DFT results

* ordered MgSn0.5Ge0.5P2 in I-4: DFT-r2SCAN enthalpy of formation -0.4 eV/atom
* BaCuAl6 in P4/mmm: PET-OMAD-S (machine-learned potential) enthalpy of formation -0.2 eV/atom
* ZrV3Ru4 in Im-3m: SevenNet-0 (machine-learned potential) enthalpy of formation -0.3 eV/atom
* ordered Ba0.5Sr0.5Au2AgZn2 in C2/m: PET-OMat-S (machine-learned potential) enthalpy of formation -0.4 eV/atom
* YZrB4 in P6/mmm: RPA@r2SCAN enthalpy of formation -0.9 eV/atom
* ordered Ta0.5Nb0.5Mo in P4/mmm: SevenNet-l3i5 (machine-learned potential) enthalpy of formation -0.2 eV/atom
* ordered Ba0.25Sr0.5Ca0.25O in Cmmm: MACE-MPA-0 (machine-learned potential) enthalpy of formation -2.8 eV/atom
* Mg3Sc3Zn2Al in P-62m: SCAN enthalpy of formation -0.3 eV/atom